Simulation summary

Crystal, Symmetry, Case, Theory, Remark, Result
clean Co(0001), -, "reaction [C5H14NSi]* + HfCl4 → Cl* + [C5H14NSi]HfCl3* at a full inhibitor layer of (dimethylamino)trimethylsilane (bound by SiMe3(NMe2) → SiC5H14N* + ½ H2; 2.0 per nm²), A = 1.47 nm² per cell", r²SCAN+rVV10, -, Bader charge of the reacting Co atom at the transition state 0.09 e; Bader charge of the reacting N atom at the transition state -1.46 e; Bader charge of the reacting Hf atom at the transition state 2.16 e; Bader charge of the reacting Cl atom at the transition state -0.65 e
Al-for-Hf substitution at the (010)-plane 180° ferroelectric domain wall in o-phase (Pca2_1) HfO2, -, "with the tetragonal pattern reversed and the polar layers in register, which is locally Pbca, at +1% biaxial strain across the polar axis, charge -1, defect at (0, 0, 0) of the non-polar parent's cell, one defect per 53 Å² of wall", PBEsol on r²SCAN+rVV10 geometries, "not checked against measurements; uncorrected for its images' field, which can attract the wall", defect–domain-wall binding energy (positive = attractive) 0.001 eV; absolute difference in defect energy between the two domains 0.000 eV
PdAl2, Fm-3m, -, RPBE + Boltzmann transport with electron-phonon scattering, the same calculation in r2SCAN missed its lab check on Hall coefficients for a constant mean free path, "normal Hall coefficient at 295 K (low field, negative for n-type conduction) 0.795 ×10⁻¹⁰ m³/C; 295 K carrier Hall mobility (phonon scattering only) 12 cm² V⁻¹ s⁻¹"
the C54 TiSi2(001) / 3.4 C atoms per nm² / C54 TiSi2(001) junction, -, "listed from the bottom up, close-packed rows parallel, with a the shortest axis and c the longest", RPBE, the same calculation in r2SCAN missed its lab check; an idealized interface, W_sep at the weakest cut 2.41 J m-2
Ti at the Σ7 (321)[-111] symmetric tilt grain boundary in fcc Cu, -, 1.05 solute atoms per nm², RPBE, the same calculation in r2SCAN missed its lab check, "lowest segregation energy E_seg,min with respect to the most stable solute site in bulk Cu (negative if bound) -0.47 eV"
amorphous In-Ga-Zn oxide (In:Ga:Zn = 4:2:3), -, "O atom (of a hydroxyl; neighbours In at 2.08 Å (which has 6 O), In at 2.20 Å (5 O); H at 0.971 Å; 0.97 Å from the defect) at interstitial H (charge +1; as a hydroxyl; nearest metals Ga at 2.4 Å, Zn at 2.5 Å, In at 2.5 Å, Zn at 2.7 Å and In at 2.7 Å)", r²SCAN with half a core hole, such values missed their lab check; a learned potential made the glass, O K-edge XAS onset shift vs. the same atom in the defect-free structure 2.14 eV; O K-edge XAS centroid shift vs. the same atom in the defect-free structure 1.38 eV
TiCl4/Ge(100)-(2×1) with OH and H on opposite ends of each dimer and every OH on the same side of the row, -, "molecular adsorption, coverage 0.78 nm⁻²", RPA@PBEsol//r²SCAN+rVV10, not checked against measurements, adsorption energy (negative if bound) -1.05 eV
gas-phase reaction SnCl2(NMe2)2 → SnCl2(NMe2) + NMe2, -, -, a collision-limit estimate on ωB97M(2)//PBE0-D3(BJ), not checked against measurements, log10 of an upper bound on the high-pressure rate constant in s⁻¹ at 200 °C -4.5; log10 of an upper bound on the high-pressure rate constant in s⁻¹ at 300 °C -0.1; log10 of an upper bound on the high-pressure rate constant in s⁻¹ at 400 °C 3.0
gas-phase ion-pair formation e⁻ + ZnMe(CF3) → Zn(CF3)⁻ + CH3⁺ + e⁻, -, -, r²SCAN-D4//ωB97X-D3(BJ), not checked against measurements, thermodynamic energy threshold E_thr at 0 K 11.47 eV
"NH2/H-terminated AlN(10-10) (one NH2 on each surface Al, one H on each surface N)", -, "band of the bend of NH bonded to Al and Hf (mixed with the symmetric N-C stretch of CH3 bonded to N; the higher in wavenumber of 2 such; one mode per cell) at the reacting site after the step N-H* + Hf(NMe2)4 → N-Hf(NMe2)3* + HNMe2, in-plane cell area of 0.9 nm²", rev-vdW-DF2, not checked against measurements; the product may have lower forms, absolute IR intensity A per cell (E-field perpendicular to the surface) 19 km/mol
SiC, P63mc, "O on C's site at the C core of the basal 90° Shockley partial, 4H polytype, Burgers vector 1/3⟨1-100⟩, line along ⟨11-20⟩, glide plane (0001), core structure: glide set, with the double-period reconstruction, one defect per 12.3 Å of line", HSE06 on r²SCAN geometries, not checked against measurements, "thermodynamically stable defect charge state at the core, midgap Fermi level 0.00 e; most stable charge state in the bulk with the Fermi level at mid-gap 2 e; ε(0/-1) − E_VBM,bulk at the core 2.87 eV; charge transition level ε(+2/+1) in the bulk, relative to the VBM 2.12 eV; charge transition level ε(+1/0) in the bulk, relative to the VBM 2.33 eV"
I_Mo defect 0.6 Å beneath the Si-terminated (110) surface of Mo3Si, -, I displaced from the lattice site after relaxation, BEEF-vdW on rescaled rev-vdW-DF2 geometries, "the same calculation in rev-vdW-DF2 missed its lab check on pure metals; metastable, as the impurity lies lower away from the site", "reaction energy for substituting I for Mo, consuming HI(g) and yielding ½ H2(g) and Mo(s) 1.08 eV; energy change on moving the impurity to this site from an equivalent site 4.1 Å below the surface -4.22 eV"
amorphous MoO3 with 4.1 × 10¹⁴ OH/cm² (model of Mo native oxide), -, "reaction O-[C3H9Si]* + MoO2Cl2 → O-MoOCl2(O[C3H9Si])* at a full inhibitor layer of (dimethylamino)trimethylsilane (bound by SiMe3(NMe2) + H* → SiC3H9* + C2H7N; 2.7 per nm²), A = 1.46 nm² per cell", r²SCAN+rVV10, "not checked against measurements; from a constrained structure, not a true saddle; one patch of a glass that a learned potential made", "apparent barrier (transition state vs. separated reactants) 0.41 eV; ETS − EIS, with the adsorbed state as initial state (IS) 0.93 eV"
amorphous Al2O3 with 7.2 OH/nm², -, "Mo(CO)6 adsorbed on a full inhibitor layer of trichloro(propyl)silane (bound by Si(nPr)Cl3 + H* → SiC3H7Cl2* + HCl; 2.7 per nm²), A = 1.11 nm² per cell", rev-vdW-DF2//r²SCAN+rVV10, not checked against measurements; one patch of a glass that a learned potential made; the slab has a lower form, "molecular adsorption energy, E(surface + molecule) − E(surface) − E(molecule) -0.61 eV"
gas-phase dissociative electron attachment e⁻ + SiH2(vinyl) → SiH(vinyl)⁻ + H, -, -, CCSD(T)//ωB97X-D3(BJ), not checked against measurements, thermodynamic energy threshold E_thr at 0 K 1.83 eV
TS3 for H3PO4-assisted Si–N hydrolysis of Si(NHSiH3)2(NH2)-NHSiH3 (Si3N4 cluster model) in water, -, "3 further explicit waters, etchant at 1 mol/L, associative path; at this point: Si-N breaks", B3LYP-D4/C-PCM, -, Si–N distance to the leaving group 2.536 Å; imaginary frequency magnitude 132 cm⁻¹
reaction of HCl with Si(OH)(NH2)2(NHSiH3) in water to give SiH3(NH2) and SiCl(OH)(NH2)2, -, "undissociated species, c = 1 mol/L, pure H2O as implicit solvent only", PBE0-D3(BJ)/SMD//B3LYP-D4, checked against only a few measurements, free energy of reaction ΔGr (T = 25 °C) -43.1 kJ/mol
MoNiP8, #163, crystal structure from r2SCAN, LAK + Boltzmann transport with a constant mean free path, not checked against measurements, "three-axis average of the transverse orbital MR at a field-mean free path product of 100 T nm 8.2 %; three-axis average of the transverse orbital MR at a field-mean free path product of 1000 T nm 210 %; orbital magnetoresistance with field parallel to current (average of three axes, B times mean free path = 100 T nm) 4.8 %; orbital magnetoresistance with field parallel to current (average of three axes, B times mean free path = 1000 T nm) 58 %"
reaction Ru(acac)2(CO)2* → Ru(CH3C(O)CHC(CH2)O)(acac)(CO)2* + H* on Ru(0001) precovered with 1.3 acac per nm², -, "1.59 nm² cell, acac: acetylacetonate", harmonic transition-state theory on optB88-vdW//rev-vdW-DF2, "the same calculation in rev-vdW-DF2 missed its lab check on clean surfaces' barriers; the barrier may be too high, as the path starts above the reactants' lowest state; any barrier to entering the layer is left out; may be too fast, as any rise to the separated fragments isn't counted", "log10 of the reactive sticking probability at 300 °C, assuming no blocking by the layer 0.0"
the reaction SiH3N(CH3)2* → SiH2N(CH3)2* + H* on Ni-terminated δ-Ni2Si(100) (axes b < a < c), -, -, r²SCAN+rVV10//rev-vdW-DF2, the same calculation in rev-vdW-DF2 missed its lab check; it probably has a faster way to split, forward activation barrier from the adsorbed reactant 0.13 eV; transition-state energy referenced to the vapour-phase reactant -2.43 eV
"H_i defect in amorphous In-Ga-Zn oxide, cation ratio In:Ga:Zn = 1:1:2", -, "realization no. 7 of the 162-atom cell, electron chemical potential at the CBM, atomic reference ½H2", HSE06, a learned potential made the glass; not checked against measurements; includes a lasting rearrangement of the glass, "E_form at the most stable site (OH beside 2 trapped e⁻, q = -1) 0.08 eV"
RhCl(PF3)2* dissociation into RhCl(PF3)* and PF3* on Rh(111) with 5.7 preadsorbed NH per nm², -, in-plane cell area 1.57 nm², optB88-vdW//rev-vdW-DF2, "the same calculation in rev-vdW-DF2 missed its lab check on clean surfaces' barriers; the barrier may be too high, as the path starts above the reactants' lowest state; an earlier saddle may be higher", "forward activation barrier from the adsorbed reactant 0.71 eV; transition-state energy referenced to the vapour-phase reactant -2.52 eV; ΔΔE_TS (covered − clean, each vs. gas phase) 0.74 eV"
"SiO2(0001) (α-quartz, 9.7 geminal SiOH/nm²)", -, "etch step (*O)2SiCl2 + Cl2(g) → (*O)SiCl3 + *OCl (Cl2 breaking the Si-O back bond), simulation cell of 1.44 nm²", HSE06-D3(BJ)//r²SCAN+rVV10 with a CCSD(T) cluster correction, r2SCAN+rVV10 missed its lab check on barriers; a lower path may exist, E(TS) − E(adsorbed reactants) 3.26 eV; E(TS) − E(separated reactants) 3.02 eV; ΔE‡_rev 0.55 eV; effective barrier (largest energy rise from an earlier to a later state along the pathway) 3.26 eV
bare Mo(110), -, "reaction Ru(tmm)(CO)3 → C7H5O3Ru* + H* (by C-H scission; Ru(tmm)(CO)3 = tricarbonyl(trimethylenemethane)ruthenium) at a full inhibitor layer of ethanol (bound by EtOH → C2H5O* + ½ H2; 5.9 per nm²), less one molecule per cell,, 1.54 nm² cell", optB88-vdW//r²SCAN+rVV10, "not checked against measurements; a lower path may exist; the inhibitors move aside, over an unknown barrier; the reference layer relaxed to a lower form; the top may be a constrained point on the way into the layer", "apparent barrier (transition state vs. separated reactants) 0.42 eV; ΔE‡ shift of the TS level by the inhibitor (inhibited − uninhibited, best site on each) 4.71 eV"